First-principles data

r²SCAN+rVV10 gives Sr3Be2O5 (space group P21/c) an effective mass of electrons of 0.47 mₑ. r²SCAN+U+rVV10, without spin-orbit coupling, over all directions predicts that ScCrO₃ (space group No. 62) has an effective mass of electrons of 1.73 mₑ. DFT (r2SCAN) predicts that Ca2InAsN4 (space group Pmn21) has an effective mass of electrons of 0.24 mₑ. r²SCAN+rVV10, without spin-orbit coupling, over all directions predicts that SnTeS (space group No. 14) has an effective mass of electrons of 0.62 mₑ. HSE06 with spin-orbit coupling where it matters, over all directions gives Ba2Si5N8 (space group Pmn21) an effective mass of electrons of 1.31 mₑ. r²SCAN+rVV10, without spin-orbit coupling, over all directions gives CaGeSe₂ (space group No. 6) an effective mass of electrons of 0.31 mₑ. r²SCAN, without spin-orbit coupling, over all directions gives orthorhombic CaTiO3 (space group Pnma) an effective mass of electrons of 0.88 mₑ. DFT (r2SCAN) predicts that Ho12Si5S28 (space group P1) has an effective mass of electrons of 1.93 mₑ. r²SCAN+rVV10, without spin-orbit coupling, over all directions gives Ba₃SrTi₄O₁₂ (space group No. 107) an effective mass of electrons of 0.69 mₑ. DFT (r2SCAN) predicts that Sr2CeO4 (space group Pbam) has an effective mass of electrons of 28.96 mₑ. r²SCAN, without spin-orbit coupling, over all directions gives Ga₃SiCN₃ (space group No. 6) an effective mass of electrons of 0.26 mₑ. r²SCAN+rVV10 gives Ba₂ZnSi₂O₇ (space group No. 15) an effective mass of electrons of 0.44 mₑ. r²SCAN, without spin-orbit coupling, over all directions gives Ba₃(AsO₄)₂ (space group No. 166) an effective mass of electrons of 0.44 mₑ. r²SCAN+rVV10, without spin-orbit coupling, over all directions predicts that Sr₃Sc₂O₆ (space group No. 139) has an effective mass of electrons of 1.32 mₑ. r²SCAN+rVV10, without spin-orbit coupling, over all directions gives AgCd2AlSe4 (space group I-42m) an effective mass of electrons of 0.14 mₑ. r²SCAN+rVV10, without spin-orbit coupling, over all directions gives ZrNbO4F (space group P2221) an effective mass of electrons of 1.81 mₑ.